## InGa3N4 (space group Pm)
r2SCAN results
density: 6.383 g/cc
mean nearest-neighbour distance: 1.963 Å
a-axis lattice constant: 5.322 Å
cell parameter along the b axis: 3.263 Å
cell parameter along the c axis: 5.693 Å
β angle of the conventional unit cell: 90.12 °